## In4Se3S, 2D sheet, +4% in-plane biaxial strain
LDA results
m_h* (harmonic average over directions): 2.066 m₀

## ScAlO3 (scandium aluminate) (R32)
PBEsol results
remark: doubtful
m_h* (harmonic average over directions): 1.742 m₀

## B4N3P (Cm), -0.75% (001) biaxial strain
r2SCAN results
m_h* (harmonic average over directions): 0.332 m₀
strain-induced change in total energy: 1.932 meV per atom
half-trace of the in-plane stress tensor (compression negative): -5.226 GPa

## Ti3HfO8 (C222), -3% biaxial (001) strain at constant perpendicular cell length
GFN1-xTB (tight binding) results
remark: doubtful
m_h* (harmonic average over directions): 2.764 m₀

## zinc metagermanate ilmenite
PBE results
m_h* (harmonic average over directions): 2.634 m₀

## Al2ScGaO6 (R3), -0.8% (11-20) biaxial strain
PBE results
remark: doubtful
m_h* (harmonic average over directions): 1.737 m₀

## BiLi2SbO6 (R3), +1.6% (0001) biaxial strain
PBEsol results
remark: doubtful
m_h* (harmonic average over directions): 3.354 m₀

## HfMgK2O4 (C2/m), uniaxially strained by +2% along [001]
WC results
m_h* (harmonic average over directions): 2.014 m₀

## Ta2NaKO6 (P4/mmm)
PW91 results
remark: doubtful
m_h* (harmonic average over directions): 1.607 m₀

## WAs2O7 (P21/c), +0.8% biaxial strain in the (010) plane
PBE results
remark: doubtful
m_h* (harmonic average over directions): 2.175 m₀

## GaInO3 (Cm), uniaxially strained by -3.6% along [010]
PBE results
m_h* (harmonic average over directions): 3.760 m₀
strain-induced change in total energy: 9.759 meV per atom
σ (uniaxial, tension positive): -7.013 GPa

## Sc3BN4 (Cmc2_1)
PBE results
m_h* (harmonic average over directions): 1.165 m₀

## Al2Ga2InN5 (Cm)
LDA results
remark: doubtful
m_h* (harmonic average over directions): 1.017 m₀

## Ta3VO10 (Pm)
PBE+U results
remark: doubtful
m_h* (harmonic average over directions): 2.531 m₀

## YNbO4 (yttrium niobate) (P-4m2), under 4 GPa
revTPSS results
remark: doubtful
m_h* (harmonic average over directions): 1.338 m₀

## AlIn5P5As (P3m1)
PBEsol results
m_h* (harmonic average over directions): 0.141 m₀